Simulation summary

We ran transition-state theory on ωB97M-V//r²SCAN+rVV10 on the reaction O-H* + HfCl4 → O-HfCl3* + HCl at a full inhibitor layer of trimethoxy(phenyl)silane (bound by SiPh(OMe)3 + H* → SiC8H11O2* + CH4O; 2.1 per nm²) on amorphous SiO₂ film surface with an areal OH density of 4.1/nm² (1.45 nm² cell, gas at 10 Pa) (remark: not checked against measurements; one patch of a glass that a learned potential made; the slab has a lower form; with estimated vibrations) and found that its Arrhenius activation energy of the reaction from the adsorbed state (250 °C) is 0.85 eV, its log10 of the rate constant of the reaction from the adsorbed state in s⁻¹ (250 °C) is 4.9, its log10 of the reverse rate constant in s⁻¹ (250 °C) is 8.9, its Arrhenius activation energy of desorption of the gaseous product (250 °C) is 0.29 eV, its log10 of the rate constant of desorption of the gaseous product in s⁻¹ (250 °C) is 12.9 and its log10 of the reaction probability per collision (250 °C) is 0.0.